When tungsten dinitride (#194) (under uniaxial strain of +2.4% in the [0001] direction) is calculated with PBE0@PBE, the calculated smallest direct gap is 3.072 eV.